## PtCuO$_2$ [#53]
r2SCAN results
electron effective mass along [010]: 1.1 m0
a-axis electron effective mass: 1.5 m0
effective electron mass in the c direction: 2.2 m0

## RuMn$_2$MgC [#123]
r2SCAN results
atomic volume: 13.2 A^3/atom